Au$_3$RhNb$_{10}$Ta$_2$ (Pmmm) by DFT (r2SCAN) -> volume 17.6 Å^3/atom
Bi2MnSe4 (C2/m) by hybrid DFT (HSE06) -> computed E$_g$^dir 1.52 eV
antiperovskite InLu$_3$N by DFT (r2SCAN) -> absorption cross section per particle volume (C$_{abs}$/V) for a small sphere immersed in water, 400 to 700 nm 12 μm²/μm³, absorption cross section per particle volume (C$_{abs}$/V) for a small sphere immersed in water, 700 to 1350 nm 1.5 μm²/μm³
SnTmRbBr$_6$ (P312) by r²SCAN+rVV10 -> zz component of the Br electric-field-gradient tensor in its principal axis system -11.1 ×10²¹ V/m², quadrupole asymmetry parameter for bromine 0.54, unsigned quadrupole coupling constant (QCC) of Br 82.6 MHz, position of the highest-frequency peak in the bromine NQR spectrum 43.3 MHz
IrPdNa$_2$F$_8$ (P$\bar{1}$) by DFT (r2SCAN) -> VBM offset between the two spin channels 0.01 eV, opposite-spin CBM relative to the overall CBM 0.98 eV
GaAu$_7$Sr$_2$ (P$\bar{4}$m2) by DFT (r2SCAN) -> L* value 80, CIELAB a* 3, colour coordinate b* 14, C* 14
AlGaZrMg (Pmmm) by DFT (r2SCAN) -> Fermi-level DOS projected onto Zr 4d orbitals (per eV per Zr atom) 0.63, Fermi-level DOS projected onto Ga 4s orbitals (per eV per Ga atom) 0.017, Fermi-level DOS projected onto Ga 4p orbitals (per eV per Ga atom) 0.13, Fermi-level DOS projected onto Al 3p orbitals (per eV per Al atom) 0.13
PdF2 (P21/c) by hybrid DFT (HSE06) -> computed band gap 2.62 eV
AgPt$_{15}$Pd$_4$ (P4/mmm) by DFT (r2SCAN) -> Im ε$_{inter}$ at ħω = 0.5 eV 137, Im ε$_{inter}$ at ħω = 0.75 eV 74, Im ε$_{inter}$ at ħω = 1 eV 51, Im ε$_{inter}$ at ħω = 1.25 eV 38, Im ε$_{inter}$ at ħω = 1.5 eV 30, Im ε$_{inter}$ at ħω = 2 eV 20
CsHTe (Amm2) by r²SCAN+rVV10 shifted to the HSE06 gap -> static refractive index n(0) 2.15, ε$_∞$ 4.60, RI at 589 nm 2.37, Δn(λ → ∞) 0.628, birefringence at 589 nm 1.001, direct absorption edge (α = 1 μm⁻¹) 2.96 eV
Nb$_3$AsN (Cmcm) by DFT (r2SCAN) -> volume 14.6 Å^3/atom
Eu$_4$NaS$_5$ (I4/m) by r²SCAN+rVV10 -> Eu 5d electron count per atom (filled states) 1.5, Eu 4f electron count per atom (filled states) 6.7, mean energy of the filled europium 4f states measured from the Fermi level -0.32 eV, S 3p electron count per atom (filled states) 4.7, mean energy of the filled sulfur 3p states measured from the Fermi level -3.19 eV
Cu3PS4 (Pmn21) by DFT (r2SCAN) -> electron effective mass along the a axis 0.43 m_0, electron effective mass along c 1.0 m_0, m$_e$* along b 3.8 m_0
Ni$_2$Co$_{15}$Y$_2$ (R$\bar{3}$m) by DFT (r2SCAN) -> magnetic polarization J 1.29 T, spin polarization of the density of states at the Fermi level -65 %
In$_2$CaGe (P4/mmm) by DFT (r2SCAN) -> shortest Ca–Ge bond length 3.13 angstrom, shortest In–In distance 3.13 angstrom
K$_3$Mo$_4$O$_{13}$F·3H$_2$O (P$\bar{1}$) by DFT (r2SCAN) -> ⟨V$_{Bader}$⟩(K) 19.8 Å³, ⟨V$_{Bader}$⟩(Mo) 9.2 Å³, ⟨V$_{Bader}$⟩(O) 16.5 Å³, ⟨V$_{Bader}$⟩(H) 2.2 Å³, ⟨V$_{Bader}$⟩(F) 16.0 Å³
RhAgBr$_4$ (C2/m) by r²SCAN+rVV10 -> m$_e$* along b 0.57 m_0, electron effective mass along the a axis 2.7 m_0, conduction-band effective mass normal to the (001) plane 20 m_0
InCuLa$_2$S$_5$ (Cmc2$_1$) by DFT (r2SCAN) -> effective mass of electrons 0.35 m_0
Sr2Cu4InGa3 (P-4m2) by DFT (r2SCAN) -> free-carrier plasma frequency 5.12 eV, root-mean-square Fermi velocity 6.60 ×10⁵ m/s, product of electrical resistivity ρ and carrier mean free path λ 13.1 ×10⁻¹⁶ Ω m², lowest free-carrier plasma energy 3.62 eV, maximum Drude plasma frequency 5.73 eV, figure of merit ρλ along the optimal transport axis 10.5 ×10⁻¹⁶ Ω m²
CdRb$_2$SbH (P2$_1$/m) by r²SCAN+rVV10 -> volume 33.4 Å^3/atom
InScPbCl$_6$ (P312) by hybrid DFT (HSE06) -> computed band gap 3.82 eV
IrNiSi$_2$ (Pmc2$_1$) by DFT (r2SCAN) -> free-carrier plasma frequency 3.69 eV, root-mean-square Fermi velocity 4.70 ×10⁵ m/s, product of electrical resistivity ρ and carrier mean free path λ 17.7 ×10⁻¹⁶ Ω m², lowest free-carrier plasma energy 2.57 eV, maximum Drude plasma frequency 4.20 eV, figure of merit ρλ along the optimal transport axis 12.8 ×10⁻¹⁶ Ω m²
Y$_3$AsSe$_2$ (P$\bar{3}$m1) by DFT (r2SCAN) -> real part of the relative permittivity at 633 nm 0.05, imaginary part of the dielectric function at 633 nm 1.2
HgAgRbCl$_5$ (C2/c) by r²SCAN+rVV10 -> volume 28.3 Å^3/atom